First-principles data

| crystal | space group | functional | remark | highest zone-center phonon frequency [cm-1] |
|---|---|---|---|---|
| Au2BaO2 | I4_1/amd | WC | without LO-TO splitting | 547 |